First-principles data

At the DFT (r2SCAN) level, Ba2CrNiO6 (space group P4/mmm) shows an electronic density of states near the Fermi level (within about 0.2 eV) of 0.403 states/eV per atom, a near-E_F spin polarization of 69.12 % and a largest local spin magnetic moment μ_spin of 1.212 μB.

At the MACE-MPA-0 (machine-learned potential) level, BaO6Sc2Sn (space group R32) shows an average volume per atom of 14.0 Å³/atom.

According to PBE+D4, AlGaIn3N5 (space group Cm) has a computed lowest direct bandgap of 0.457 eV.

According to DFT (PBE), Nb2WTiO8 (space group Pmmm) has an electronic density of states near the Fermi level (within about 0.4 eV) of 0.518 states/eV per atom.